Computed values

MgVO₂ (I4₁/amd, #141) / r2SCANh / formation energy -2.75 eV/atom
ZrV₂O₆ (Pca2₁, #29) / r2SCAN+U / formation energy -2.91 eV/atom
MnRhZrO₅ (P2₁/c, #14) / r2SCAN+U / formation energy -2.34 eV/atom
Nb3MnP4 (P63/mmc) / r2SCAN+rVV10 / formation energy -0.85 eV/atom